Computed values

compound	case	theory	remark	result
reaction Ru(EtCp)(dmpd)* → Ru(CH3C(CH)CHC(CH2)CH3)(EtCp)* + H* on Ru(0001) precovered with 10.1 H per nm²	1.59 nm² cell, dmpd: 2,4-dimethylpentadienyl	rev-vdW-DF2	this method missed its lab check on clean surfaces' barriers; the search may have missed a lower arrangement of the layer; any barrier to entering the layer is left out	transition-state energy referenced to the vapour-phase reactant -0.66 eV
the reaction RhCl(PF3)2* → Rh(PF3)2* + Cl* on Rh(111) precovered with 6.4 Cl per nm²	1.57 nm² cell	rev-vdW-DF2	this method missed its lab check on clean surfaces' barriers; any barrier to entering the layer is left out	transition-state energy referenced to the vapour-phase reactant -1.47 eV
reaction Mo((CH3)3CN)2(N(CH3)2)2* → Mo(CH3C(CH2)(CH3)N)((CH3)3CN)(N(CH3)2)2* + H* on Mo(110) precovered with 1.1 (CH3)3CN per nm²	cell cross-section 1.75 nm^2	RPBE//rev-vdW-DF2	-	transition-state energy referenced to the vapour-phase reactant 1.54 eV; change in transition-state energy from the clean surface, with both energies relative to the gas 1.02 eV
bond-breaking step H2O* → OH* + H* on oxygen-precovered iridium (111), 5.8 O nm⁻²	cell cross-section 1.03 nm^2	optB88-vdW//rev-vdW-DF2	the same calculation in rev-vdW-DF2 missed its lab check on clean surfaces' barriers; any barrier to entering the layer is left out	transition-state energy referenced to the vapour-phase reactant 0.29 eV
reaction Cu(hfac)2* → Cu(CF3C(O)CC(CF3)O)(hfac)* + H* on Al-terminated θ-CuAl2(001) precovered with 0.5 hfac per nm²	1.83 nm² cell, hfac: hexafluoroacetylacetonate	optB88-vdW//rev-vdW-DF2	the same calculation in rev-vdW-DF2 missed its lab check on clean surfaces' barriers; the surface itself rearranges	transition-state energy referenced to the vapour-phase reactant -3.86 eV; change in transition-state energy from the clean surface, with both energies relative to the gas 0.60 eV
the reaction Ti(CH3CH(CH3)O)4* → Ti(CH3CH(CH3)O)3(CH3C(CH3)O)* + H* on Si-terminated C54-TiSi2(111)	-	RPBE//rev-vdW-DF2	DFT didn't follow the whole path	transition-state energy referenced to the vapour-phase reactant 1.95 eV
W(CH3)6* → W(CH2)(CH3)5* + H* on W(110)	-	RPBE//rev-vdW-DF2	a reactant or product has no intact minimum	transition-state energy referenced to the vapour-phase reactant 0.91 eV
reaction HF* → F* + H* on Si-terminated tetragonal MoSi2(112) precovered with 14.5 F per nm²	cell cross-section 1.24 nm^2	optB88-vdW//rev-vdW-DF2	the same calculation in rev-vdW-DF2 missed its lab check on clean surfaces' barriers; the layer has a lower arrangement that the search missed; the surface itself rearranges; the layer rearranges into a higher form than its reference, and a lower one may exist; may include a further rebuilding of the surface	transition-state energy referenced to the vapour-phase reactant 0.65 eV; change in transition-state energy from the clean surface, with both energies relative to the gas 0.55 eV
dissociation of adsorbed SiF3I into SiF3* and I* on Si-terminated TaSi2(10-12)	-	RPBE//rev-vdW-DF2	-	transition-state energy referenced to the vapour-phase reactant 0.69 eV